Calculated properties

When SiH3OH(ads) → SiH2OH(ads) + H(ads) on the W(110) surface is calculated with rev-vdW-DF2 (remark: it probably has a faster way to split), the Si-H distance in the transition state (breaking bond) is 1.95 Å, the magnitude of the transition state's imaginary frequency (rigid slab) is 383 cm-1, the net Bader charge on the adsorbate in the transition state is -0.69 e and the zero-point correction to the forward barrier is -0.04 eV.

When a surface Mo atom (bonded to 2 O and 10 Mo, and to Si of the adsorbate; 1.1 Å below the adsorbate-free surface's top heavy atom) beside intact adsorbed Si2H6 on Mo(110) with one threefold-site O atom per two top-layer Mo atoms (2×1 periodicity) (adsorbate coverage of 0.89 per nm²) is calculated with r2SCAN on r2SCAN+rVV10 geometries (remark: partly dissociated, with a bond stretched by over 18%), the Bader charge of Mo (ground state) is 0.64 e and the Bader charge of Mo (with the core hole, counting its charge) is 0.17 e.

We ran RPBE//rev-vdW-DF2 on the reaction SiH2OC(CH3)(CHC(CH3)(O))* → acac* + SiH2* on Ru(0001) (acac: acetylacetonate) and found that its activation barrier from the adsorbed reactant is 0.47 eV.

When the gas-phase dissociation AlCp → Al + Cp is calculated with CCSD(T)//ωB97X-D3(BJ) (remark: not checked against measurements), the bond dissociation energy at 0 K is 4.01 eV.

When TaCoSi (Pnma, No. 62) (structure optimized with r2SCAN, axes chosen so that c > a > b) is calculated with LAK, the ballistic conductance per area (across the (001) plane) is 0.134 ×10¹⁵ S/m², the ballistic conductance per area (across the (100) plane) is 0.115 ×10¹⁵ S/m², the ballistic conductance per area (across the (010) plane) is 0.173 ×10¹⁵ S/m², the ballistic conductance per area (across the (110) plane) is 0.160 ×10¹⁵ S/m², the ballistic conductance per area (across the (101) plane) is 0.126 ×10¹⁵ S/m² and the ballistic conductance per area (across the (011) plane) is 0.165 ×10¹⁵ S/m².

When an isolated slab with 8 metal-atom layers built from bulk P21/c HfO2 in the (011) orientation (HCl adsorbed on both faces, 1 per 37 Å² on each) is calculated with r2SCAN on r2SCAN+rVV10 geometries (remark: not checked against measurements; sensitive to the arrangement of H), the magnitude of the difference between its faces' vacuum levels is 0.00 eV.

We ran r2SCAN on r2SCAN+rVV10 geometries on a C atom (in C4CrO4; bonded to O and Cr; one of 3 alike) of reacted Cr(CO)6 (split into C4CrO4 (on Ir) and 2 × CO (on Ir)) on bare Ir(111) surface (adsorbate coverage of 0.98 per nm²) (remark: other products may be lower) and found that its Bader charge of C (ground state) is 0.93 e, its Bader charge of C (with the core hole, counting its charge) is 0.31 e, its adsorbate's gain of Bader electrons with the core hole (which overstates the charge transfer) is 0.93 and its range of the initial-state C 1s shifts over the like atoms (highest less lowest) is 0.23 eV.

We ran DFT-HSE06 on O vacancy in amorphous In–Ga–O with a cation ratio In:Ga of 1:1 (remark: a learned potential made the glass; probably too shallow; leaves out levels buried in the valence band; some of its traps are shallow in r2SCAN, and may ionise in a larger cell) and found that its standard deviation over sites of the filled Kohn-Sham defect level (charge 0) is 0.43 eV.

We ran rev-vdW-DF2 on the reaction Co(tmeda)* → Co(CH3N(CH2)CH2CH2N(CH3)CH3)* + H* on Co/Si-terminated CoSi(100) (tmeda: tetramethylethylenediamine) (remark: this method puts whole depositions too far uphill) and found that its reaction energy (each species adsorbed separately) is -0.17 eV.

We ran scalar-relativistic ωB97M-V on a single gas-phase pair of neutral Ca and Fe atoms (pair energy minus the sum of the isolated-atom energies, lowest state found) (remark: not checked against measurements) and found that its interaction energy (1.8 Å apart) is 2.326 eV, its interaction energy (2 Å apart) is 1.555 eV and its interaction energy (2.2 Å apart) is 0.692 eV.

When the reaction 1/2 [Cu(iPr-amd)]2(g) + 3/2 [AlI3]2(g) + 11/2 H2(g) → CuAl2(s) + AlH2(iPr-amd)(g) + 9 HI(g) (iPr-amd: N,N'-diisopropylacetamidinate) is calculated with r2SCAN+rVV10//rev-vdW-DF2 (remark: this method missed its lab check, putting depositions too far uphill), the electronic reaction energy is 8.49 eV, the reaction free energy with each gas at 1 bar (200 °C) is 6.05 eV, the reaction free energy with each gas at 1 bar (300 °C) is 5.61 eV and the reaction free energy with each gas at 1 bar (400 °C) is 5.18 eV.

We ran LDA on r2SCAN geometries on slip by [001] on (110) in CoAl (Pm-3m) (under 3% tensile strain along the plane's normal, counting the work against that constant stress) (remark: not checked against measurements) and found that its unstable stacking fault energy (relaxed only along the normal) is 1674 mJ/m².

We ran RPBE on rescaled r2SCAN geometries on the substitutional Ru-Cl pair (both on Cu sites) in Cu (Fm-3m, No. 225) (supercell of 108 sites, pair distance 4.49 Å, ideal sites 4.37 Å apart, 2 shared host neighbours) (remark: the same calculation in r2SCAN missed its lab check on indium's pairs in Cu and Ag; the interaction reaches far, so further shells and periodic images may matter) and found that its binding energy (positive if they attract) is 0.070 eV.

When water-induced Si–N bond scission in aqueous Si(NH2)3-NHCH3 (a molecular model of SiCN) (associative pathway in pure water, 3 extra explicit H2O) is calculated with r2SCAN-D4/SMD//B3LYP-D4 (remark: this method missed its lab check; the change with temperature is unreliable; ωB97M-V's Si-N barriers are far below those from measured etch rates), the log10 of the Eyring rate per bond in s⁻¹ (80 °C, in pure water) is 3.7 and the log10 of the Eyring rate per bond in s⁻¹ (160 °C, in pure water) is 3.9.

When an O atom (neighbours Zn at 1.89 Å (which has 3 O), In at 2.18 Å (5 O), In at 2.27 Å (5 O), In at 2.27 Å (5 O); 2.61 Å from the defect) at an O vacancy (charge +2; the missing O was bonded to 2 In and 2 Zn; nearest metals Zn at 2.3 Å, In at 2.6 Å, Zn at 2.8 Å, In at 2.8 Å and Ga at 3.1 Å) in amorphous In-Ga-Zn oxide (In:Ga:Zn = 5:1:3) (1 eV broadening, energy scale calibrated to ZnO's measured peak) is calculated with r2SCAN with half a core hole (remark: such values missed their lab check; a learned potential made the glass; includes a lasting rearrangement of the glass), the onset of the O K-edge absorption (where the cross-section reaches 0.25 Mb) is 531.77 eV, the centroid of the O K-edge absorption (over 528 to 548 eV) is 538.22 eV, the peak energy of the O K-edge absorption (1st of 3 peaks) is 534.3 eV, the peak energy of the O K-edge absorption (2nd of 3 peaks) is 535.9 eV and the peak energy of the O K-edge absorption (3rd of 3 peaks) is 539.6 eV.

When a Cl atom (in Cl3Si; bonded to Si; accepting an H bond from O; one of 3 alike) of the adsorbed product of the step O-H* + SiCl4 → O-SiCl3* + HCl on hydroxylated α-Al2O3(0001), with 15.3 bridging OH per nm² (coverage 0.73 per nm²) is calculated with r2SCAN+rVV10 (remark: the product may have lower forms), the bond length Cl-Si is 2.06 Å, the hydrogen-bond length from H to its acceptor (accepted from O) is 2.30 Å and the height above the adsorbate-free surface's top heavy atom is 2.8 Å.